When a surface N atom (bonded to 3 Si; 2.0 Å below the adsorbate-free surface's top heavy atom) beside reacted ZrCl4 (split into Cl2Zr (on N and Si) and 2 × Cl (on Si)) on clean β-Si3N4(10-10) surface (adsorbed at a surface density of 0.76 × 10¹⁴ per cm²) is calculated with PBEsol ΔSCF on r2SCAN+rVV10 geometries (remark: its lab check passed, but had no case like this; other products may be lower), the EB(N 1s) (adsorbate-free surface E_vac = 0, calibrated to one experimental line) is 403.80 eV and the XPS chemical shift of N 1s from the substrate component is 0.14 eV.
When vanadium replacing Ga in cubic GaAs (charge -1, spin 3/2, about C3v symmetry, nucleus: As with 4 Ga at 2.44 to 2.45 Å, 6.31 Å from the atom with the most spin, mean of 3 alike) is calculated with r2SCAN on HSE06 geometries (remark: the isotropic part lacks core polarization; in a test radical the isotropic part was over 25% off the all-electron value), the isotropic hyperfine coupling to arsenic-75 is 23.6 MHz and the ⁷⁵As dipolar hyperfine coupling A_dip (A∥ = A_iso + 2A_dip) is 1.06 MHz.
When CHF3 adsorbed on bare TiN(111), ending in Ti (coverage 1.08 per nm², intact) is calculated with r2SCAN+rVV10 (remark: the slab's magnetism is unchecked; the slab's magnetism is probably much exaggerated), the deformation energy of the substrate is 0.03 eV, the distortion energy of the adsorbate, E_dist,ads is 0.05 eV, the interaction energy (E_int) of the distorted fragments, adsorbate and surface is -0.34 eV, the nonlocal correlation contribution to the adsorption energy (dispersion) is -0.17 eV, the ΔE_ZPE on adsorption is 0.01 eV and the highest harmonic ν̃ of the adsorbate is 3080 1/cm.
When the gas-phase protolysis Rh(acac)(cod) + H2O2 → Rh(OOH)(cod) + Hacac (Hacac: acetylacetone (enol), acac: acetylacetonate, cod: 1,5-cyclooctadiene) is calculated with collision-limit rate theory on PBE0-D3(BJ)//ωB97X-D3(BJ) (remark: the same calculation in ωB97M-V missed its lab check on rates; no saddle was found, and the real rate may be far lower; a second search found a slower path, over a saddle), the upper bound on log10(k∞/cm³ molecule⁻¹ s⁻¹) at 100 °C is -20.8, the upper bound on log10(k∞/cm³ molecule⁻¹ s⁻¹) at 200 °C is -18.0, the upper bound on log10(k∞/cm³ molecule⁻¹ s⁻¹) at 300 °C is -16.2 and the upper bound on log10(k∞/cm³ molecule⁻¹ s⁻¹) at 400 °C is -14.9.
When the Ge-Si bond-breaking step in wet etching of SiGe (modeled by the Ge(SiH3)(OH)2-SiH3 cluster) by liquid water (direct pathway with no adduct intermediate, in pure water, 6 extra water molecules treated explicitly) is calculated with r2SCAN-D4/SMD//B3LYP-D4 (remark: this method missed its lab check; ωB97M-V's barriers for Ge and SiGe are far above those from measured etch rates), the ΔG‡ at 25 °C (maximum rise in G from the reactants or any prior minimum) is 138.7 kJ/mol and the log10 k (Eyring, per bond, k in s⁻¹, 25 °C, pure water) is -11.5.
We ran DFT (r2SCAN) on SiC (P63mc) (wurtzite structure, in shear on (0001) along [1-100], other stresses relaxed) and found that its strain along the plane normal under 1.4% shear is 0.0 %, its strain along the plane normal under 3.5% shear is 0.0 %, its strain along the plane normal under 7% shear is 0.1 %, its strain along the plane normal under 10.5% shear is 0.2 %, its strain along the plane normal under 14% shear is 0.2 % and its strain along the plane normal under 17.5% shear is 0.3 %.
We ran HISS + transition-state theory with a kT/h prefactor on an S vacancy near the interface of amorphous HfO2 on monolayer MoS2 (1.5 Å into the monolayer MoS2 from interface 2, total charge +1, reaction: H in the S vacancy → the vacancy + H on a nearby anion) (remark: one path at one site in one model; not checked against measurements) and found that its lg(kf/s⁻¹), ZPE-corrected, at 125 °C is -9.5 and its lg(kf/s⁻¹), ZPE-corrected, at 400 °C is -0.1.
When a Si dangling bond with three N back-bonds plus an added S atom near the interface between SiO2 and Si3N4 (6.8 angstroms inside the Si3N4 (amorphous) from interface 1) is calculated with HISS (remark: one site in one model; a metastable level in HSE06; a lower structure may be missing; the passivant also bonds to other atoms; its rebonding leaves an atom further out short of a bond; the same calculation in HSE06 missed its lab check), the (+1/0) charge transition level above the VBM of amorphous Si3N4 is 3.12 eV and the (0/-1) charge transition level above the VBM of amorphous Si3N4 is 2.56 eV.
When the Al_Hf–C_O center in HfZrO4 (Pc) (polar orthorhombic phase, Hf and Zr in alternate (001) planes, charge +3, at a 3-fold site of O, C1 symmetry, local vibrational mode: the 2nd highest of 3, an asymmetric O-C-O stretch) is calculated with DFT (r2SCAN) (remark: its lab check passed, but had no case like this), the harmonic vibrational frequency is 1276 1/cm, the harmonic vibrational wavenumber after ¹²C → ¹³C isotopic substitution of the defect's C is 1243 1/cm and the ω_harm (¹⁶O→¹⁸O, one O at 1.30 Å from defect C) is 1258 1/cm.
We ran DD-PBE0 on HSE06 geometries on Al on Si's site next to Y on Hf's site in HfSiO4 (I41/amd) (charge -1, spin 1/2, about Cs symmetry, nucleus: Al with 4 O at 1.70 to 1.79 Å, part of the defect, 1.79 Å from the atom with the most spin) (remark: the sign means little, as η is near 1) and found that its quadrupole coupling constant CQ(²⁷Al) is -13.6 MHz.
When splitting of chemisorbed SiFI into adsorbed SiI and a fluorine adatom on Si-terminated Mo5Si3(110) is calculated with harmonic transition-state theory on r2SCAN+rVV10//rev-vdW-DF2 (remark: the same calculation in rev-vdW-DF2 missed its lab check on barriers), the log10(k1/s⁻¹), forward step, T = 200 °C is 2.8, the log10(k1/s⁻¹), forward step, T = 300 °C is 4.5, the log10(k1/s⁻¹), forward step, T = 400 °C is 5.7 and the 300 °C reverse rate constant per site at unit coverages, log10(k/s⁻¹) is 7.1.
We ran HSE06-D3(BJ)//r2SCAN+rVV10 on the ligand transfer Cl* + Htfac → tfac* + HCl (tfac = trifluoroacetylacetonate), which hands tfac to a top Cu atom (originally bonded to 3 Cl) on CuCl (110) (1.60 nm² surface cell) (remark: r2SCAN+rVV10 missed its lab check on barriers; no saddle was found; the whole slab distorted, so it may not be the real surface) and found that its activation energy from the adsorbed state is 2.41 eV.
We ran r2SCAN+rVV10 on the band of the C-C stretch of CH3 bonded to C (2 modes per cell) at the reacting site after the step ZnEt2 → ZnEt* + Et* on Ir(111) (clean) (cell area 1.0 nm²) (remark: such values missed their lab check in r2SCAN+rVV10; noisy force constants; the product may have lower forms) and found that its lower end of the band's harmonic frequency range is 1003 1/cm and its harmonic vibrational frequency of the band's highest mode is 1023 1/cm.
When an O atom (neighbours Zn at 1.92 Å (which has 5 O), In at 2.12 Å (5 O), Zn at 2.13 Å (4 O), In at 2.17 Å (6 O); 2.51 Å from the defect) at interstitial H (charge -1; as H on metal; nearest metals Zn at 1.7 Å, In at 1.9 Å, In at 2.7 Å, In at 3.3 Å and Ga at 3.3 Å) in amorphous phase of In-Ga-Zn-O with 5:1:3 cation stoichiometry is calculated with r2SCAN ΔSCF (remark: not checked against measurements; a learned potential made the glass; usually not the lowest form at this charge; without the cell's charged background, about 0.2 eV higher per unit of positive charge), the O 1s XPS binding energy shift vs. the mean over O atoms in the defect-free film is -0.65 eV.
We ran hybrid DFT (HSE06) on the Al_Si–Zr_Si center in low quartz (SiO2) (charge 0, spin 1/2, about C1 symmetry, nucleus: Si with 4 O at 1.60 to 1.62 Å, 4.78 Å from the atom with the most spin) (remark: HSE06, which gave the structure, may spread the hole too far; the isotropic part lacks core polarization) and found that its eigenvalue of A(²⁹Si) closest to zero is 0.39 MHz, its intermediate-magnitude principal value of the ²⁹Si hyperfine tensor is 0.74 MHz and its ²⁹Si principal hyperfine coupling constant of largest magnitude is 0.79 MHz.
When Zn diffusing along the (20-21)[1-210] STGB of hcp Ru is calculated with RPBE (remark: the same calculation in r2SCAN missed its lab check), the activation enthalpy of diffusion in the [1-210] direction, including any defect formation enthalpy is 2.90 eV, the activation enthalpy of diffusion in the [10-1-4] direction, including any defect formation enthalpy is 4.24 eV, the change in diffusion activation energy from bulk to boundary (direction of lowest activation energy) is -1.50 eV and the activation enthalpy of s·δ·Dgb relative to volume diffusion, lowest-energy direction is -2.23 eV.
When the transition state in the aqueous oxidation of the Si-Si bond of SiH(OSiH3)(SiH3)-SiH3 (a cluster model of silicon's native oxide) by ClO⁻ (3 further explicit waters, etchant at 1 mol/L, one-step oxidation; at this point: 2 Si-O bonds form, Si-Si breaks and O-Cl breaks) is calculated with ωB97M-V/SMD//B3LYP-D4, the Si–Si(leaving group) Wiberg bond index is 0.93, the IAO charge on the central Si atom is 0.76 e, the net atomic charge of the leaving Si from IAO population analysis is 0.33 e and the WBI of the forming Si–O bond is 0.17.
We ran G0W0@ωB97X-D3(BJ)//ωB97X-D3(BJ) on gaseous AlMe2(OEt) (name: ethoxodimethylaluminium) and found that its binding energy of occupied level 1 counted down from the HOMO, degenerate levels counted once is 10.1 eV.
When the gas-phase ligand exchange SiH(CH3)3 + SiH4 → SiH2(CH3)2 + SiH3CH3 is calculated with PBE0-D3(BJ)//ωB97X-D3(BJ) (remark: not checked against measurements), the activation enthalpy at 298 K relative to the separated reactants on the singlet surface is 270.1 kJ/mol.
We ran rev-vdW-DF2 on an ordered monolayer of the thiol C12H10S (R-SH → RS* + ½ H2, R = biphenyl-4-yl) on unmodified nickel (111) (3.21 molecules/nm², 1 per cell) (remark: not checked against measurements) and found that its energy change per molecule on reaction of the gas with the uncoated surface (negative if energy is released) is -2.41 eV, its area-normalised energy of reaction between the uncoated substrate and the vapour (negative when exothermic) is -7.7 eV/nm² and its work function of the surface without the monolayer is 5.36 eV.
When an O atom (bonded to 4 In; 3.92 Å from the defect) at an O vacancy with one H 2.1 Å away (charge -1; as H on metal; the missing O was bonded to 3 In; the metals nearest to the vacant site are In at 1.6 Å, In at 1.8 Å, In at 2.1 Å, In at 3.6 Å and In at 3.8 Å) in amorphous In2O3 is calculated with DFT (r2SCAN) (remark: not checked against measurements; a learned potential made the glass; it may ionize in a larger cell; metals trap two of the electrons, and in HSE06 such forms are almost never as stable as charge +1; without the cell's charged background, about 0.2 eV higher per unit of positive charge; with the core hole its sign may differ), the initial-state chemical shift of the O 1s binding energy from its mean in the defect-free film is 0.47 eV and the defect-induced initial-state shift in the O 1s binding energy of the same atom is 0.03 eV.
We ran transition-state theory on r2SCAN+rVV10 on the etch step (*Ge)GeF3 → *GeF + GeF2(g) (GeF2 leaving; once the site has reacted with 2 HF) on slab of Ge(110) whose top-layer atoms are each capped with one H (1.36 nm² surface cell) (remark: this method missed its lab check on barriers) and found that its log10(k/s⁻¹) for barrier crossing at 25 °C is 1.0, its log10(k/s⁻¹) for barrier crossing at 250 °C is 6.3 and its log10(k/s⁻¹) for barrier crossing at 600 °C is 9.1.
When Cr_B in zinc-blende BN (charge +1, spin 1, about Td symmetry, nucleus: N with 3 B at 1.56 Å and 1 Cr at 1.77 Å, 1.77 Å from the atom with the most spin, mean of 4 alike) is calculated with hybrid DFT (HSE06), the ¹⁴N principal hyperfine coupling constant (smallest in magnitude) is -3.22 MHz, the principal component of A(¹⁴N) with the second-largest magnitude is -3.22 MHz, the ¹⁴N hyperfine A-tensor eigenvalue with the largest absolute value is -6.64 MHz and the core-polarization contribution to the ¹⁴N isotropic hyperfine coupling constant is 1.24 MHz.
When the transition state of the gas-phase abstraction Ir(cod)Cp + H → Ir(cyclo[CH2CH2CHCHCH2CHCHCH])Cp + H2 (doublet path; cod: 1,5-cyclooctadiene) is calculated with ωB97X-D3(BJ), the breaking carbon–hydrogen bond distance is 1.30 Å, the MBO of the breaking C–H bond is 0.53, the forming H-H bond distance is 1.00 Å and the Mayer bond-order index for the developing H-H bond is 0.44.
We ran RPBE at r2SCAN's lattice on the N_P–Si_Ga center in zinc-blende GaP (F-43m) (charge -1, Cs symmetry, local vibrational mode: the 3rd highest of 8, in a phonon gap) (remark: its lab check passed, but had no case like this) and found that its ω_harm (64-site cell, 1 k-point) is 313 1/cm.
When the third transition state in the aqueous cleavage of the Si-N bond of Si(OH)3-NHSi(OH)3 (a cluster model of silicon nitride) by HF2⁻ with NH4⁺ (3 further explicit waters, etchant at 1 mol/L, its parts already together, associative path; at this point: Si-N breaks) is calculated with B3LYP-D4/C-PCM, the interatomic distance r(Si-N) for the bond to the departing group is 2.401 Å and the unsigned wavenumber of the imaginary mode is 157 1/cm.
We ran r2SCAN ΔSCF on an O atom (of a hydroxyl; neighbours Zn at 2.08 Å (which has 5 O), In at 2.10 Å (5 O), Zn at 2.22 Å (4 O); H at 1.016 Å; 1.02 Å from the defect) at interstitial H (charge -1; as a hydroxyl; nearest metals Zn at 2.2 Å, In at 2.4 Å, Zn at 2.4 Å, Zn at 2.7 Å and Zn at 3.0 Å) in amorphous phase of In-Ga-Zn-O with 1:1:2 cation stoichiometry (remark: a learned potential made the glass; it may ionize in a larger cell; metals trap two of the electrons, and in HSE06 such forms are almost never as stable as charge +1; without the cell's charged background, about 0.2 eV higher per unit of positive charge) and found that its O 1s XPS binding energy shift vs. the mean over O atoms in the defect-free film is 0.17 eV.
When the aqueous cleavage of the Si-O bond of Si(OH)2F-OSi(OH)3 (a cluster model of SiO2) by HF (2 further explicit waters, etchant at 1 mol/L, associative path) is calculated with r2SCAN-D4/SMD//B3LYP-D4 (remark: this method missed its lab check; the change with temperature is unreliable), the log10 k (Eyring, per bond, k in s⁻¹, 80 °C, 1 M etchant) is 6.4.
We ran harmonic transition-state theory on RPBE//rev-vdW-DF2 on the reaction SiH4* + Cl* → SiH3* + HCl* on Si-terminated CoSi2(111) precovered with 9.9 Cl per nm² (1.12 nm² cell) (remark: the surface itself rearranges; the layer rearranges into a lower form than its reference; the layer has a lower arrangement that the search missed; the barrier may be too high, as the path starts above the reactants' lowest state; the layer rearranges into a higher form than its reference, and a lower one may exist; may include a further rebuilding of the surface) and found that its log10 of the forward rate coefficient in s⁻¹ per surface site at 200 °C, for unit coverages of the reactants is -24.7, its log10 of the forward rate coefficient in s⁻¹ per surface site at 300 °C, for unit coverages of the reactants is -18.6 and its log10 of the forward rate coefficient in s⁻¹ per surface site at 400 °C, for unit coverages of the reactants is -14.3.
When the reaction of gaseous Pt(CH3)2(cod) with Al(CH3)2Cl to give Pt(CH3)(cod)Cl and Al(CH3)3 (cod: 1,5-cyclooctadiene) is calculated with ωB97M-V//ωB97X-D3(BJ), the transmission coefficient κ (Eckart tunneling, highest TS, 100 °C) is 1, the transmission coefficient κ (Eckart tunneling, highest TS, 200 °C) is 1, the transmission coefficient κ (Eckart tunneling, highest TS, 300 °C) is 1 and the transmission coefficient κ (Eckart tunneling, highest TS, 400 °C) is 1.
We ran PBEsol + transition-state theory with r2SCAN vibrations on the Si monovacancy on the Si termination of ThSi2-type LaSi2(101) (unreconstructed) (remark: the same calculation in r2SCAN missed its lab check on pure metals' adatoms; its lowest form is 2 × Si vacancy plus Si adatom; a lower path may exist; a lower form of the defect may exist; may not be converged with the cell's size; another, rearranged cut of this plane is lower; this ideal face wouldn't be stable in equilibrium) and found that its log10 of the defect diffusivity perpendicular to [010] in cm²/s at 300 °C is -22.4.
We ran r2SCAN+rVV10 on the reaction Si-O + HBr → Si-Br + H-O of one molecule with one Si-O bond in amorphous La2Si2O7 (at one 1.66 Å bond picked as typical, with the attacked Si bonded to 4 O, and the leaving O to 2 Si at an angle of 118° to the bond) (remark: not checked against measurements; a learned potential made the glass; other bonds change too; the search is unsure in glasses with a metal) and found that its energy of the molecular precursor state relative to the gas-phase molecule plus the empty glass is 1.91 eV.